{"compound": "α-elemental iron", "system": "-1.6% uniaxial strain along [111]", "method": "WC", "density of states within about 0.2 eV of the Fermi level [states/eV per atom]": 0.941, "mean Fermi velocity [10⁵ m/s]": 4.292, "spin polarisation near the Fermi level [%]": 41.45, "largest spin moment on one atom [μB]": 2.089, "observed": "unstrained Fe (bcc, Im-3m): ordered moment = 2.22 μB (for Fe, polarised neutron diffraction)"}
{"compound": "Ga2B2P3Sb", "space_group": "R3m", "method": "TPSSh", "calculated band gap [eV]": 1.20}
{"compound": "RbAgBr3", "space_group": "I4/m", "system": "+1% uniaxial strain along [100]", "method": "PET-MAD-S 1.6 (machine-learned potential)", "remark": "doubtful", "energy relative to the unstrained cell [meV/atom]": 0.029, "uniaxial stress, positive in tension [GPa]": 0.081}
{"compound": "Si3Se4", "space_group": "C2/m", "method": "DFT (PBEsol)", "formation energy [eV per atom]": -0.14}
{"compound": "FePd4Zn", "space_group": "P4/mmm", "system": "+3.6% shear strain between [110] and [001]", "method": "r2SCAN meta-GGA", "remark": "not the ground state", "density of states within about 0.4 eV of the Fermi level [states/eV per atom]": 0.522, "largest spin moment on one atom [μB]": 3.386}
{"compound": "Co3FeAl4", "space_group": "P4/mmm", "method": "r2SCAN meta-GGA", "density of states within about 0.2 eV of the Fermi level [states/eV per atom]": 0.390, "spin polarisation near the Fermi level [%]": -43.15, "largest spin moment on one atom [μB]": 0.562}
{"compound": "Sr2AgTl", "space_group": "P21/m", "method": "PET-OMat-S (machine-learned potential)", "remark": "doubtful: it relaxed to a cell whose proportions differ from the given one's by over 8%", "bulk modulus [GPa]": 25}
{"compound": "CsBrF2", "space_group": "R-3m", "method": "DFT (PBEsol)", "formation energy [eV per atom]": -1.87}